First-principles data

| Formula | Symmetry | Method | V/N [Å^3/atom] |
|---|---|---|---|
| NbK<sub>3</sub>Te<sub>4</sub> | No. 217 | r2SCAN+rVV10 | 37.8 |
| ScGeO<sub>3</sub> | No. 162 | HSE06 hybrid DFT | 14.0 |
| MnHg<sub>2</sub>Cs<sub>3</sub>Cl<sub>9</sub> | No. 164 | r2SCAN+rVV10 | 28.2 |
| MnFe3Si4 | R3 | DFT (PBEsol) | 10.8 |
| NbScCN | No. 160 | r2SCAN meta-GGA | 11.3 |
| Pt<sub>4</sub>CaSi<sub>2</sub> | No. 62 | r2SCAN meta-GGA | 16.5 |
| CdCa<sub>2</sub>Se<sub>3</sub> | No. 9 | r2SCAN+rVV10 | 32.6 |
| Hg<sub>27</sub>OS<sub>26</sub> | No. 216 | HSEsol | 24.7 |